Calculated properties

Formula & Symmetry & Case & Theory & Shortest N–Si bond length, q = +1 [Å] & Shortest N–Si bond length, q = 0 [Å] & Shortest N–Si bond length, q = -1 [Å] \\
\hline
zinc-blende GeSi & F-43m & interstitial N & r2SCAN & 1.74 & 1.72 & 1.70 \\